Calculated properties

[PET-OMat-S (machine-learned potential)] Fe4PtNi3 (I4/mmm): K0 = 171 GPa
[MEAM (force field)] MnFeCo2 (Cmm2): K0 = 186 GPa
[MACE-MPA-0 (machine-learned potential)] RhCo3 (Pmm2, #25): K0 = 210 GPa
[DFT (PBEsol)] fluorite-type PtSn2: K0 = 108 GPa
[DFT (PBE)] Sn3SiC4 (Amm2, #38), chemically ordered, Imm2: K0 = 140 GPa
[SevenNet-0 (machine-learned potential)] Al3Sb2As (P3m1, #156): K0 = 53 GPa
[DFT (PBEsol)] Al2PAs (P3m1), on the lattice of Ga2PAs: K0 = 84 GPa
[EAM (force field)] FeCuPdNi (Pmm2, #25): K0 = 141 GPa
[PET-OMat-S (machine-learned potential)] NiRuAl5 (R3m): K0 = 112 GPa
[MACE-MPA-0 (machine-learned potential)] SnSiO4 (P2): K0 = 35 GPa
[DFT (PBEsol)] ZnGeN2 (R3m, #160): K0 = 163 GPa
[PET-OMat-S (machine-learned potential)] Th2Ag (I4/mcm, #140): K0 = 71 GPa